Computed values

cubic diamond (carbon), Co(C), charge +1, no free-carrier scattering by PBEsol (partly with r2SCAN force constants) + T-matrix and Boltzmann transport (remark: the same calculation in r2SCAN missed its lab check on dopants that give free carriers; from a small supercell, whose images affect the defect strongly) → defect concentration for a 10% reduction in lattice thermal conductivity at 300 K 1.7e+18 cm^-3, defect concentration for a 50% reduction in lattice thermal conductivity at 300 K 2.7e+19 cm^-3